In the lab, MgSiO3 (enstatite, Pbca) shows a band gap of 8.8 eV (300 K, normal-incidence specular reflectance). With DFT (PBEsol), we obtain for MgSiO$_{3}$ [C2/m] a theoretical band-gap energy of 4.48 eV.
With DFT (PBE), we obtain for the (110) surface of Mg2ZnPd [Fm-3m] (11.4 Å film) a theoretical band-gap energy of 0.00 eV.
When GaTe (C2/m) is measured, the band gap is 1.66 eV (layered, 300 K). With PBE+D3(BJ), we obtain for monoclinic GaTe a theoretical band-gap energy of 0.78 eV.
Calculations on a nanosheet of Zr$_{2}$Se$_{3}$S [Cm] (1-layer-thick film) with DFT-LDA yield a theoretical band-gap energy of 0.32 eV.